orthorhombic AlB3N4 (Pmm2, #25), at 1.5 gigapascals
functional: PBE+D3(BJ)
longest N–X distance (X = first-shell neighbor): 1.583 Å
relative change in volume ΔV/V_0: -3.937 %

monoclinic Pb4CdSe3Te2 (Cm, #8)
functional: DFT-PBE
transverse elastic wave velocity in the polycrystal: 1.314 km/s
Debye temperature Θ_D from the average sound velocity: 140.7 K